DFT results

the (110) TiVCrMn surface (F-43m) (4.1 Å thick) was studied in r2SCAN, where its density of states within about 0.2 eV of the Fermi level equals 1.445 states/eV per atom.

Within r2SCAN, CoNi3Cu6 (C2) is found to have a volume of 11.1 Å³ per atom.